1. trigonal Se (P3121), +1.5% shear strain between [0001] and [1-100]: HSE06+D3 mean distance to the closest neighbouring atom 2.349 Å, minimum first-shell distance around Se 2.349 Å, longest Se bond length in the first coordination shell 2.349 Å
2. BaLa$_2$MgS$_5$ (I4/mcm), -2% uniaxial strain along [110]: GGA-PBEsol hole conductivity effective mass (directional harmonic mean) 0.691 m₀, total energy per atom referenced to zero strain 2.781 meV atom⁻¹, uniaxial tensile stress (negative in compression) -1.832 GPa
3. V$_3$As$_2$ (P4/m), -3% biaxial strain in the (110) plane: GGA-PBEsol (remark: doubtful) total energy per atom referenced to zero strain 25.21 meV atom⁻¹
4. monoclinic Y$_2$O$_3$, at 20 GPa: DD-RSH-CAM calculated minimum direct band gap 7.329 eV, median optical transition energy 12.80 eV; vs experiment: Y2O3 (cubic, Ia-3) at ambient pressure: band gap = 5.6 eV
5. Nb$_2$Sn$_3$Te$_{10}$ (P$\bar{3}$m1): rev-vdW-DF2 calculated band-gap energy 0.00 eV
6. CrPd$_6$Au$_2$ (C2/m): GGA-PBEsol (remark: not the ground state) lattice parameter along the a axis 8.714 Å, lattice constant b 3.931 Å, c lattice constant 8.251 Å, volumetric mass density 13.40 g/cc, mean distance to the closest neighbouring atom 2.721 Å, β (conventional cell) 108.0 deg
7. Pt$_2$Co$_2$GeSi$_3$ (Pm), +1.8% shear strain between [001] and [010]: GGA-PBEsol DOS near E$_F$ (about ±0.2 eV) 0.230 states/eV per atom, total energy per atom referenced to zero strain 1.577 meV atom⁻¹, τ$_{shear}$ 2.089 GPa
8. C$_{20}$F$_{18}$N$_4$ (P$\bar{1}$): HSE06+D3(BJ) calculated minimum direct band gap 2.956 eV
9. ZnAl$_2$GeO$_6$ (P4/mmm): MACE-MPA-0 (machine-learned potential) formation energy per atom -1.07 eV atom⁻¹
10. Ni$_9$ZnP$_2$ (P4/mmm): r²SCAN formation energy per atom -0.23 eV atom⁻¹
11. VCuGa$_2$ (P4/mmm): N12 formation energy per atom -0.30 eV atom⁻¹
12. ordered In$_{0.8}$Ga$_{0.2}$As (I$\bar{4}$): PET-OMat-S (machine-learned potential) C44 35.51 GPa, Poisson's ratio ν$_H$ in the Hill approximation 0.273, empirically predicted hardness H$_V$ 4.069 GPa, longitudinal sound speed in the polycrystalline material 4.040 km/s, shear sound speed (polycrystalline) 2.258 km/s, elastic Debye temperature θ$_D$ 245.3 K
13. CCl$_3$F$_3$Sn (C2/m): LDA conduction-band effective mass 1.87 m₀
14. MgHf$_2$B$_6$ (P6/mmm): GAM DOS near E$_F$ (about ±0.2 eV) 0.149 states/eV per atom
15. RaAs$_2$O$_6$ (P$\bar{3}$1m), +1.6% uniaxial strain along [1-100]: GGA-PBEsol total energy per atom referenced to zero strain 1.817 meV atom⁻¹, uniaxial tensile stress (negative in compression) 2.763 GPa
16. Mn3Zn (R-3m): PBEsol+DMFT calculated band-gap energy 0.00 eV